Simulation summary

formula, system, theory, remark, reaction threshold energy from thermochemistry at 0 K [eV]
electron-impact cracking of Ru(CO)(PF3) gas to Ru(CO)⁺ + PF3 + 2e⁻, -, ωB97M-V//ωB97X-D3(BJ), "not checked against measurements; unsure, as CCSD(T) disagrees; a ground state's spin is unsure", 8.90
"dissociative electron ionisation of an isolated BOCl2 molecule giving neutral BCl2, O⁺ and 2 outgoing electrons", -, B2GP-PLYP-D3(BJ)//ωB97X-D3(BJ), not checked against measurements, 19.34
the gas-phase dissociative ionization e⁻ + AsH2(SMe) → AsH(SMe) + H⁺ + 2 e⁻, -, B2GP-PLYP-D3(BJ)//ωB97X-D3(BJ), not checked against measurements, 16.33
the gas-phase ion-pair formation e⁻ + W(PF3)2 → W(PF3)⁺ + PF3⁻ + e⁻, -, PBE0-D3(BJ)//ωB97X-D3(BJ), not checked against measurements, 8.83
the gas-phase ion-pair formation e⁻ + CH2(SiMe3)2 → CH2SiMe3⁻ + SiMe3⁺ + e⁻, parent molecule: bis(trimethylsilyl)methane, B2GP-PLYP-D3(BJ)//ωB97X-D3(BJ), not checked against measurements, 9.27
the gas-phase dissociative ionization e⁻ + RuCl(CO)3 → Ru(CO)3⁺ + Cl + 2 e⁻, -, B2GP-PLYP-D3(BJ)//ωB97X-D3(BJ), not checked against measurements, 11.03
gas-phase dissociative electron attachment e⁻ + SbEt3 → SbEt2 + C2H5⁻, -, CCSD(T)//ωB97X-D3(BJ), not checked against measurements, 2.60
reaction SbO2Cl(g) + e⁻ → SbO2⁺(g) + Cl(g) + 2e⁻, -, CCSD(T)//ωB97X-D3(BJ), not checked against measurements; a ground state's spin is unsure, 12.91
dissociative electron attachment to gas-phase SiFClBr2 yielding Cl⁻ and SiFBr2, -, CCSD(T)//ωB97X-D3(BJ), not checked against measurements, 1.17
"electron-induced cleavage of a free GaCl2(OH2) molecule into neutral GaCl2, the H2O⁺ fragment ion and 2 outgoing electrons", -, B2GP-PLYP-D3(BJ)//ωB97X-D3(BJ), not checked against measurements, 13.05
the gas-phase dissociative ionization e⁻ + SeCl(NEtMe) → SeCl + NEtMe⁺ (rearranged) + 2 e⁻, -, ωB97M-V//ωB97X-D3(BJ), not checked against measurements, 7.46
dissociative electron attachment to gas-phase HfOBr yielding Br⁻ and HfO, -, ωB97M-V//ωB97X-D3(BJ), not checked against measurements, 0.20
gas-phase dissociative ionization e⁻ + Rh(OMe) → Rh + OCH3⁺ (rearranged) + 2 e⁻, -, B2GP-PLYP-D3(BJ)//ωB97X-D3(BJ), not checked against measurements; a ground state's spin is unsure; an atom's spin-orbit lowering may be too small, 9.66
gas-phase dissociative electron attachment e⁻ + NEt3 → CH3CH2N(CH2CH2)CH2CH3 + H⁻, parent molecule: triethylamine, PBE0-D3(BJ)//ωB97X-D3(BJ), not checked against measurements, 3.53
gas-phase dissociative ionization e⁻ + Ti(MeCp)Cl3 → Ti(MeCp)Cl2⁺ + Cl + 2 e⁻, -, ωB97M-V//ωB97X-D3(BJ), not checked against measurements, 11.18
the gas-phase dissociative ionization e⁻ + HfCl2(NMe2)2 → HfCl2(NMe2)⁺ + NMe2 + 2 e⁻, -, ωB97M-V//ωB97X-D3(BJ), not checked against measurements, 10.96
the gas-phase dissociative electron attachment e⁻ + YMeCl2 → YCl2⁻ + CH3, -, B2GP-PLYP-D3(BJ)//ωB97X-D3(BJ), not checked against measurements, 1.26
gas-phase dissociative ionization e⁻ + GaCl2(dmp) → GaCl(dmp)⁺ + Cl + 2 e⁻, dmp: 3-dimethylaminopropyl, r2SCAN-D4//ωB97X-D3(BJ), not checked against measurements, 10.24
gas-phase DEA channel Zr(OH)2 + e⁻ → Zr(OH)⁻ + OH, -, PBE0-D3(BJ)//ωB97X-D3(BJ), not checked against measurements; a ground state's spin is unsure, 4.86
gas-phase ion-pair formation e⁻ + SiMe2I → SiMe2⁺ + I⁻ + e⁻, -, ωB97M-V//ωB97X-D3(BJ), not checked against measurements, 6.98
the gas-phase dissociative electron attachment e⁻ + ScF2 → ScF⁻ + F, -, PBE0-D3(BJ)//ωB97X-D3(BJ), not checked against measurements, 5.54
gas-phase ion-pair formation e⁻ + AlMe2(iBu) → AlMe(iBu)⁺ + CH3⁻ + e⁻, -, ωB97M-V//ωB97X-D3(BJ), not checked against measurements, 9.21
gas-phase electron-impact ion-pair formation e⁻ + (ZnCl2)2 → ZnCl2⁺ + ZnCl2⁻ + e⁻, -, PBE0-D3(BJ)//ωB97X-D3(BJ), not checked against measurements, 11.22
gas-phase dissociative ionization e⁻ + In(OMe)3 → In(OMe)2⁺ + OCH3 + 2 e⁻, -, ωB97M-V//ωB97X-D3(BJ), not checked against measurements, 10.22
gas-phase dissociative ionization e⁻ + HfCpMe2 → HfCpMe⁺ + CH3 + 2 e⁻, -, B2GP-PLYP-D3(BJ)//ωB97X-D3(BJ), not checked against measurements, 9.10
gas-phase dissociative ionization e⁻ + AlMe2(SMe) → AlMe(SMe)⁺ + CH3 + 2 e⁻, -, ωB97M-V//ωB97X-D3(BJ), not checked against measurements, 9.96
the gas-phase dissociative electron attachment e⁻ + VO2F → VOF⁻ + O, -, r2SCAN-D4//ωB97X-D3(BJ), not checked against measurements, 4.35
dissociative electron attachment to gas-phase GaH2I yielding I⁻ and GaH2, -, B2GP-PLYP-D3(BJ)//ωB97X-D3(BJ), not checked against measurements, 0.40
gas-phase dissociative ionization e⁻ + HNEtMe → CH3NHCHCH3⁺ + H + 2 e⁻, parent molecule: ethylmethylamine, ωB97M-V//ωB97X-D3(BJ), -, 9.10
electron-impact ion-pair formation from gas-phase PtBr(CO) producing PtBr⁻ and CO⁺, -, CCSD(T)//ωB97X-D3(BJ), "not checked against measurements; includes a large, rough spin-orbit shift", 14.09
gas-phase ion-pair formation e⁻ + SnH3(OiPr) → SnH3⁻ + OiPr⁺ (rearranged) + e⁻, -, r2SCAN-D4//ωB97X-D3(BJ), not checked against measurements, 6.94
gas-phase electron-impact dissociative ionization Co(SiCl3) + e⁻ → SiCl3⁺ + Co + 2e⁻, -, CCSD(T)//ωB97X-D3(BJ), not checked against measurements, 10.64